crystal  space group  case  functional  remark  result
cyclo[C(CH<sub>2</sub>O)CHCHCHCH]* + O* → cyclo[C(CHO)CHCHCHCH]* + OH* on Rh(100)  -  -  harmonic transition-state theory on RPBE//rev-vdW-DF2  -  log10 of the forward rate constant in site⁻¹ s⁻¹ at 200 °C and unit coverages 2.1; log10 of the forward rate constant in site⁻¹ s⁻¹ at 300 °C and unit coverages 4.0; log10 of the forward rate constant in site⁻¹ s⁻¹ at 400 °C and unit coverages 5.3; log10 of the site-normalized backward rate constant in s⁻¹ at unit coverages, 300 °C 0.1
am-SiO<sub>2</sub> with 4.1 F per nm² of surface  -  ligand transfer F* + Al(C2H5)3 → C2H5* + AlF(C2H5)2, which hands C2H5 to a top Si atom (originally bonded to 3 O and 1 F), 1.45 nm² cell  RPBE//r2SCAN+rVV10  r2SCAN+rVV10 missed its lab check on barriers; a higher saddle may lie on the way; a more strongly bound state lies off this path; one patch of a glass that a learned potential made; the surface is metastable, as it has a lower form  overall activation energy with desorption included, taken as the largest climb from any state to a later one 1.49 eV
β-Ga<sub>2</sub>O<sub>3</sub>  -  sulfur incorporated on the oxygen sublattice, charge +3, spin 1/2, on the O site with 3 Ga at a mean 1.91 Å, about C1 symmetry, nucleus: Ga with 5 O at 1.89 to 2.03 Å and 1 S at 2.51 Å, 2.51 Å from the atom with the most spin  r2SCAN on HSE06 geometries  this charge is never the stable one; the isotropic part lacks core polarization; in a test radical the isotropic part was over 25% off the all-electron value  gallium-69 contact hyperfine constant -45.7 MHz; dipolar hyperfine coupling T(⁶⁹Ga) (A∥ = A<sub>iso</sub> + 2T) 3.91 MHz
amorphous In-Ga-Zn oxide (In:Ga:Zn = 3:2:1)  -  Ga atom (with a share of the trapped electrons; neighbours O at 1.89, 1.90 and 1.90 Å; nearest metal Zn at 2.65 Å; 2.68 Å from the defect) at interstitial H (charge -1; as a hydroxyl; nearest metals In at 2.6 Å, In at 2.6 Å, Ga at 2.7 Å, In at 2.7 Å and Ga at 3.0 Å)  r2SCAN meta-GGA  a learned potential made the glass; it may ionize in a larger cell; metals trap two of the electrons, and in HSE06 such forms are almost never as stable as charge +1  defect-induced increase in the s-electron population of the atom's sphere 0.13
TiSi2  Cmcm  interstitial Ag  PBEsol on r2SCAN geometries  not checked against measurements  solution energy of Ag relative to bulk Ag 4.59 eV
oxidation of the Al–N bond in the AlN cluster model Al(OH)<sub>2</sub>(H<sub>2</sub>O)-NH<sub>2</sub> by H<sub>2</sub>O<sub>2</sub> in aqueous solution  -  3 further explicit waters, etchant at 1 mol/L, multistep oxidation  DLPNO-CCSD(T)/CBS//B3LYP-D4 plus ωB97M-V/SMD solvation  this method missed its lab check; the metal has fewer neighbors than in many solids, so may react far more easily than its film; the metal may hold too few waters; ωB97M-V's barriers on metals are below measured ones  maximum Gibbs energy rise from the reactants or any minimum to a later transition state at 25 °C 152.7 kJ/mol; log10 of the per-bond transition state theory rate in s⁻¹ at 25 °C in 1 M etchant -14.0
intermetallic NiAl  #221  vacancy-assisted potassium migration, on Ni's site, paired with a vacancy of Ni  optB86b-vdW on r2SCAN geometries  not checked against measurements; may not be converged with the cell's size  binding energy of the solute–vacancy pair (positive values mean binding) 0.25 eV
wurtzite ZnO  P63mc  Li on Zn's site next to S on O's site, in its lowest form at each charge  DD-r2SCAN  not checked against measurements  relaxation volume ΔV<sub>rel</sub> of the -1 charge state, Fermi energy at the valence band edge 7.6 Å^3; relaxation volume ΔV<sub>rel</sub> of the -1 charge state, Fermi energy at the conduction band edge 5.1 Å^3; biaxial strain coefficient of the formation energy ((001) plane, tensile strain positive) in charge state -1, Fermi energy at the valence-band maximum -66 meV/%; strain derivative of the defect formation energy for uniaxial stress along [100] (tensile strain positive), charge state -1, E<sub>F</sub> at the VBM, minimum over defect orientations -21 meV/%; upper limit over orientations of the formation energy vs. tensile strain slope, uniaxial stress along [100], charge -1, Fermi energy at the valence band edge -12 meV/%
PtAl2  Fm-3m  Be migration by the vacancy mechanism, on Al's site, paired with a vacancy of Al  r2SCAN meta-GGA  this method missed its lab check  extrinsic diffusion activation energy (fixed vacancy concentration) 0.93 eV
gaseous Rh(NH2)3F3  -  -  ωB97X-D3(BJ)  spin-contaminated  molecular dipole moment 4.03 D
homogeneous gas-phase conversion of VCl<sub>4</sub> to V(N(CH<sub>3</sub>)<sub>2</sub>)Cl<sub>3</sub> by ligand exchange with Al(N(CH<sub>3</sub>)<sub>2</sub>)3 releasing Al(N(CH<sub>3</sub>)<sub>2</sub>)2Cl  -  -  PW6B95-D3(BJ)//ωB97X-D3(BJ)  not checked against measurements  enthalpy change of the reaction at 298 K -95.3 kJ/mol
breakdown of CHCCHC* into CCHC* and CH* on an Ir(111) surface carrying a preadsorbed O layer of 5.8 atoms per nm²  -  1.03 nm² cell  optB88-vdW//rev-vdW-DF2  not checked against measurements  ΔE<sub>rxn</sub> (species adsorbed separately) 0.09 eV